Within r2SCAN+rVV10, Rb4SSe (space group R-3m) is found to have a GH of 6.92 GPa, an aggregate Young's modulus Y (VRH) of 18.34 GPa, a νH of 0.326, a longitudinal sound velocity vl (polycrystalline) of 2.930 km/s and a vt (polycrystal) of 1.489 km/s.
Cd2MnICl5 (space group Cm) was studied in rVV10, where its GH equals 9.53 GPa, its aggregate Young's modulus Y (VRH) equals 24.88 GPa, its Γ-point frequency of the computational cell's topmost phonon branch equals 216.6 cm⁻¹, its largest atomic spin magnetic moment equals 4.458 μB, its ΔE_mix vs. P-31m Cd2MnI6 and P-31m Cd2MnCl6 equals 9.421 meV/atom and its νH equals 0.305.
YInSe2 (space group R3m) was studied in PBEsol, where its GH equals 21.15 GPa, its aggregate Young's modulus Y (VRH) equals 54.22 GPa, its elastic tensor component C11 equals 66.42 GPa, its elastic tensor component C12 equals 23.99 GPa and its elastic tensor component C13 equals 27.85 GPa.
Ga3AlN2P2 (space group Cmm2) was studied in PET-OMAD-S (machine-learned potential), where its GH equals 61.87 GPa, its aggregate Young's modulus Y (VRH) equals 157.7 GPa, its νH equals 0.275, its Vickers hardness (empirical model) equals 9.343 GPa, its longitudinal sound velocity vl (polycrystalline) equals 6.688 km/s and its vt (polycrystal) equals 3.728 km/s.
Within PET-OMat-S (machine-learned potential), Sr3CdIn2 (space group P4/mmm) is found to have a GH of 14.22 GPa, an aggregate Young's modulus Y (VRH) of 36.30 GPa, an elastic tensor component C11 of 35.68 GPa, an elastic tensor component C12 of 21.51 GPa, an elastic tensor component C13 of 23.44 GPa and an elastic tensor component C33 of 35.33 GPa.
In4Ga2P3Sb3 (space group Pmm2) was studied in PET-MAD-S 1.6 (machine-learned potential), where its GH equals 27.97 GPa, its aggregate Young's modulus Y (VRH) equals 71.77 GPa, its νH equals 0.283, its Vickers hardness (empirical model) equals 4.224 GPa, its longitudinal sound velocity vl (polycrystalline) equals 4.209 km/s and its vt (polycrystal) equals 2.316 km/s.
GaY2Ag (space group Fm-3m) was studied in PET-OMAD-S (machine-learned potential), where its GH equals 30.86 GPa, its aggregate Young's modulus Y (VRH) equals 80.29 GPa, its elastic tensor component C11 equals 94.10 GPa, its elastic tensor component C12 equals 53.66 GPa, its elastic tensor component C44 equals 40.97 GPa and its νH equals 0.301.
Sr3Y2Ag2O5Se2 (space group I4/mmm) was studied in SevenNet-l3i5 (machine-learned potential), where its GH equals 23.41 GPa, its aggregate Young's modulus Y (VRH) equals 63.36 GPa, its elastic tensor component C11 equals 113.7 GPa, its elastic tensor component C12 equals 94.58 GPa, its elastic tensor component C13 equals 42.87 GPa and its elastic tensor component C33 equals 88.44 GPa.